DFT results

* Np(BH<sub>4</sub>)<sub>4</sub> [P4<sub>2</sub>/nmc]: r2SCAN+rVV10 mean atomic volume 9.9 Å^3/atom
* Cs<sub>2</sub>LaNpSe<sub>4</sub> [P-3m1]: r2SCAN+rVV10 Np atomic magnetic moment μ(Np) 3.76 μB
* Sr<sub>2</sub>NiIr<sub>2</sub> [Immm]: DFT (r2SCAN) elastic tensor component C<sub>11</sub> 162 GPa, elastic tensor component C<sub>12</sub> 92.3 GPa, elastic tensor component C<sub>13</sub> 37.3 GPa, elastic tensor component C<sub>22</sub> 255 GPa, elastic tensor component C<sub>23</sub> 52.2 GPa, elastic tensor component C<sub>33</sub> 128 GPa
* C<sub>9</sub>H<sub>8</sub>N<sub>2</sub>O<sub>7</sub> [Fdd2]: r2SCAN+rVV10 occupation n_2p per N atom 3.0, centroid of the occupied N 2p PDOS (E<sub>VBM</sub> = 0) -5.48 eV
* C<sub>8</sub>H<sub>20</sub>ClLiO<sub>8</sub> [C2/c]: hybrid DFT (HSE06) calculated smallest valence-to-conduction band separation at the same k-point 7.62 eV, calculated E<sub>g</sub> (with SOC) 7.58 eV
* TiTa<sub>3</sub>V<sub>8</sub> [P3m1]: DFT (r2SCAN) ρλ along the worst axis 19.6 ×10⁻¹⁶ Ω m²
* V<sub>6</sub>W<sub>5</sub>Ge [Immm]: DFT (r2SCAN) unscreened free-carrier plasma energy ħω_p 3.83 eV, minimum unscreened plasma energy over polarizations 3.54 eV, lowest plasmon excitation energy 23.08 eV, percentage of solar radiation absorbed by an opaque slab 38 %, daylight transmittance of a 10 nm film 18 %, spectral width of the indefinite-permittivity range 0.00 eV
* RbTlSiSeS<sub>2</sub> [C2/m]: r2SCAN+rVV10 shifted to the HSE06 gap direct absorption onset at α = 1 μm⁻¹ 3.19 eV, calculated absorption threshold measured from the band-gap energy 0.34 eV, direct absorption onset at α = 10 μm⁻¹ 3.54 eV, direct-transition absorption coefficient α(589 nm) 0.00 per μm, ideal solar cell efficiency for a 0.5 μm thick absorber with direct absorption only 2.5 %
* LaAgZnGa<sub>2</sub> [I-4m2]: DFT (r2SCAN) imaginary part of the interband dielectric function at 0.5 eV 31, imaginary part of the interband dielectric function at 0.75 eV 26, imaginary part of the interband dielectric function at 1 eV 22, imaginary part of the interband dielectric function at 1.25 eV 18, imaginary part of the interband dielectric function at 1.5 eV 16, imaginary part of the interband dielectric function at 2 eV 17
* MgPt2Zn [Cmmm]: DFT (r2SCAN) calculated E<sub>g</sub> (with SOC) 0.00 eV
* KPuF6 [P-31c]: DFT (r2SCAN) size of the spin moment per plutonium atom with spin-orbit interaction included 2.49 μB, net spin magnetic moment including spin–orbit interaction 2.84 μB per formula unit
* CuZnP2O7 [P21/c]: r2SCAN+U occupation n_2p per O atom 5.1, centroid of the occupied O 2p PDOS (E<sub>VBM</sub> = 0) -3.26 eV
* La<sub>6</sub>Cu<sub>5</sub>Au [Immm]: DFT (r2SCAN) N_5d(E<sub>F</sub>) of La in states/(eV·La atom) 0.93, N_4f(E<sub>F</sub>) of La in states/(eV·La atom) 0.13, N_3d(E<sub>F</sub>) of Cu in states/(eV·Cu atom) 0.12, N_5d(E<sub>F</sub>) of Au in states/(eV·Au atom) 0.096
* indium monoxide [I4/mmm]: DFT (r2SCAN) conduction-band effective mass 0.16 m_e
* C<sub>9</sub>H<sub>5</sub>NO<sub>3</sub> [Pbcn]: r2SCAN+rVV10 shifted to the HSE06 gap calculated absorption threshold measured from the band-gap energy 0.12 eV, direct absorption onset at α = 10 μm⁻¹ 3.60 eV, direct-transition absorption coefficient α(589 nm) 0.00 per μm, ideal solar cell efficiency for a 0.5 μm thick absorber with direct absorption only 4.6 %
* KSrZnF<sub>6</sub> [Imma]: DFT (r2SCAN) effective mass of electrons along the crystallographic c axis 5.4 m_e, m<sub>e</sub>* along b 23 m_e
* BaV6O11 [Cmcm]: r2SCAN+U spin splitting between the valence band edges 2.27 eV, spin splitting between the conduction band edges 0.75 eV
* La<sub>2</sub>RhPdGe<sub>4</sub> [Amm2]: DFT (r2SCAN) unscreened free-carrier plasma energy ħω_p 4.44 eV, minimum unscreened plasma energy over polarizations 2.47 eV, lowest plasmon excitation energy 13.09 eV, percentage of solar radiation absorbed by an opaque slab 45 %, daylight transmittance of a 10 nm film 31 %, spectral width of the indefinite-permittivity range 0.00 eV
* MgZrPt<sub>6</sub> [P4/mmm]: DFT (r2SCAN) imaginary part of the interband dielectric function at 3 eV 21, imaginary part of the interband dielectric function at 5 eV 8.9
* K2NbI2Br4 [C2/m]: r2SCAN+rVV10 shifted to the HSE06 gap refractive index n along [010] at λ = 589 nm 2.09, principal refractive index at 589 nm (axis inclined 18° to c) 2.27, n (λ = 589 nm, E at 60° to a) 2.42
* Al<sub>4</sub>C<sub>2</sub>SeS [I-4]: DFT (r2SCAN) m<sub>e</sub>* (∥ ab) 0.28 m_e, effective mass of electrons along the crystallographic c axis 0.51 m_e
* Pd<sub>2</sub>Cu [P6<sub>3</sub>/mmc]: DFT (r2SCAN) average interband ε₂ between 800 and 2500 nm 46
* zinc indate [Pnma]: DFT (r2SCAN) formation enthalpy -1.72 eV/atom
* Hf<sub>2</sub>PdZn<sub>6</sub> [P-3m1]: DFT (r2SCAN) real part of the dielectric function at 633 nm -6.7, imaginary dielectric function ε<sub>2</sub>(633 nm) 17